With PBEsol, we obtain for a 2D form of SnVSe₃S (remark: doubtful: the cell and its end members may not have kept one structure) an enthalpy of mixing from the two-dimensional end members VSnSe₄ and VSnS₄ of the same structure type of -5.370 meV/atom.